* [Ce(OH)4(H2O)2] in water, singlet with an octahedral ligand arrangement: B3LYP-D4/C-PCM with 12 explicit outer waters Ce–O(H) bond length (avg.) 2.192 Å, mean Ce–O(water) bond distance 2.610 Å, mean number of solute–H···OH₂ hydrogen bonds to the outer waters 7.5, average hydrogen-bond number ⟨NHB⟩ (donor: outer waters, acceptor: solute) 5